First-principles data

- Hg$_{2}$CdTe$_{2}$S (Cmc2$_{1}$, #36): r2SCAN+SOC (remark: The undoped crystal's own electrons and holes change the coefficient by 10 μV/K or more up to 10¹⁸ per cm³ at 300 K, up to 10¹⁹ at 600 K and up to 10²⁰ at 900 K, and the second set's often at heavier doping and lower temperature too. Those values, of which some even have their sign reversed, hang on the gap, and on giving electrons and holes the same relaxation time. r2SCAN usually makes a gap too narrow. HSE06 gives these bands a gap of 0.47 eV) intrinsic conductivity per unit relaxation time (σ/τ) at T = 300 K 0.14 ×10¹⁸ per Ω m s, intrinsic conductivity per unit relaxation time (σ/τ) at T = 600 K 0.72 ×10¹⁸ per Ω m s, intrinsic conductivity per unit relaxation time (σ/τ) at T = 900 K 1.6 ×10¹⁸ per Ω m s